DFT results

A neutral Zr vacancy (site 2 of 4) in Zr2B in R3m (24-atom cell, Zr-rich) was studied in r2SCAN+SOC (remark: doubtful: it includes the strain energy of another functional's geometry), where its defect formation enthalpy ΔH$_f$ equals 4.08 eV. Ru$_{Rh}$ in Ga3 Rh2 Sr2 in C2/m, monoclinic (substitution level 1/8) was studied in r²SCAN, where its average bond length at the dopant site (5 nearest neighbors) equals 2.549 Å and its volume change per atom equals 0.116 %. V$_{Te}^{0}$ in In3 Te3 Y10 in P$\bar{6}$2m, hexagonal (32-atom cell, μ$_i$ = μ$_i$(pure element)) was studied in SG4 (remark: doubtful: it includes the strain energy of another functional's geometry), where its defect formation enthalpy ΔH$_f$ equals 4.31 eV. Within PBEsol+U, the (100) surface of MgZn2S3 in Cmc21 (11.6 Å film) is found to have a calculated band gap of 2.95 eV. C1 Cu1 Nb2 S2(11$\bar{2}$0) in P3m1, trigonal (10.0 Å thick film) was studied in PBEsol, where its mean nearest-neighbor separation equals 2.184 Å, its film thickness (nucleus to nucleus) equals 9.119 Å and its shortest nearest-neighbor distance equals 2.064 Å. Pd$_{Nb}$ in AlB2-type NbB$_2$ (substitution level 1/8) was studied in PBEsol, where its lattice parameter a equals 3.094 Å, its unit-cell parameter c equals 3.336 Å, its average bond length at the dopant site (12 nearest neighbors) equals 2.494 Å and its volume change per atom equals 1.230 %. V$_{As}^{0}$ (site 1 of 3) in ordered GaAs$_{0.375}$Sb$_{0.625}$ in P1, triclinic (calculated in a cell of 32 atoms) was studied in HSE06, where its density of states within about 0.4 eV of the Fermi energy equals 0.088 states/eV per atom. Within MS-B86bl, the (101) surface of Mg4GaSn5 in P4/mmm (9.9 Å film) (remark: doubtful: it includes the strain energy of another functional's geometry) is found to have a surface energy σ of 0.59 J/m2. Within r²SCAN, the (010) surface of La6SbTe3S2 in C2/m (13.0 Å film) is found to have a surface energy σ of 0.88 J/m2. Within r2SCAN+D3(BJ)-ATM, Ta3Sn in Pm-3n is found to have a density of states within about 0.4 eV of the Fermi energy of 0.927 states/eV per atom. Within M06-SX, a neutral O interstitial in Zr3GeO8 in I-42m (24-atom cell) is found to have a calculated largest eigenvalue gap in the neighborhood of the Fermi level of 6.245 eV and a calculated E$_{gap}$ (HOMO-LUMO) of 6.245 eV. Sc4CuAg5 in Cmmm was studied in PBEsol, where its density of states within about 0.4 eV of the Fermi energy equals 0.689 states/eV per atom, its Hill-averaged shear modulus G$_H$ equals 28.36 GPa, its E$_{Hill}$ equals 77.67 GPa, its largest normal-mode wavenumber at the simulation cell's Brillouin-zone center equals 234.0 cm⁻¹, its excess enthalpy over a mechanical mixture of I4/mmm Sc$_2$Ag$_3$ and I4/mmm Sc$_2$Cu$_3$ equals 14.99 meV per atom and its polycrystalline Poisson's ratio ν (Hill average) equals 0.369.